Calculated properties

compound & system & functional & remark & result \\
\hline
β-Si$_3$N$_4$ (10$\bar{1}$0) surface without adsorbates & W atom (in F4W; bonded to 4 F, and to 2 N of the surface) of reacted WF6 (split into F4W (on N) and 2 × F (on Si)), at a coverage of 0.76/nm² & r²SCAN+rVV10 & other products may be lower & shortest bond length W-F 1.86 Å; longest bond length W-F 1.87 Å; bond length W-N (to the surface) 2.01 Å; height above the adsorbate-free surface's top heavy atom 1.5 Å \\
bare (10$\bar{1}$0) facet of hexagonal wurtzite ZnO & W atom (in F4W; bonded to 4 F, and to 2 O of the surface) of the adsorbed product of the step WF5* → WF4* + F* (earlier: WF6 dissociates at its bond to F), at a coverage of 0.75/nm² & r²SCAN+rVV10 & the product may have lower forms & shortest bond length W-F 1.85 Å; longest bond length W-F 2.07 Å; shortest bond length W-O (to the surface) 1.76 Å; longest bond length W-O (to the surface) 1.91 Å; height above the adsorbate-free surface's top heavy atom 1.9 Å \\